DFT results

Calculations on the reaction Y(OCH3)2* + F* → Y vacancy + YF(OCH3)2(g) at a top Y atom (originally bonded to 3 O and 3 F) on Y2O3(111) (bixbyite, Ia-3, fluorinated surface, 3.1 F/nm²) (1.94 nm² surface cell) with r²SCAN+rVV10 (remark: not checked against measurements) yield an energy cost of releasing the etch product from the surface into the gas phase of 8.77 eV.

With r²SCAN+rVV10, we obtain for the reaction Zr(acnac)2* + 2 F* → ZrF2(acnac)2(g) (acnac = 4-iminopent-2-en-2-olate) at the added Zr atom (originally bonded to 6 F) on β-ZrF4(100) + 1 ZrF4 unit (1.54 nm² surface cell) (remark: not checked against measurements) an energy cost of releasing the etch product from the surface into the gas phase of 3.27 eV.

Calculations on the reaction SnH3* + F* → Sn vacancy + SnH3F(g) at a top Sn atom (originally bonded to 6 F) on SnF4(001) (1.65 nm² cell) with ωB97M-V//r²SCAN+rVV10 (remark: not checked against measurements; a state may be metastable) yield an energy cost of releasing the etch product from the surface into the gas phase of 3.44 eV.

Calculations on the reaction Cu(NH2)* + Cl* → Cu vacancy + CuCl(NH2)(g) at a top Cu atom (originally bonded to 4 Cl) on CuCl2 surface with (001) orientation (1.67 nm² surface cell) with HSE06-D3(BJ)//r²SCAN+rVV10 (remark: not checked against measurements; a lower magnetic state may exist; its electronic state is in doubt) yield an energy cost of releasing the etch product from the surface into the gas phase of 3.66 eV.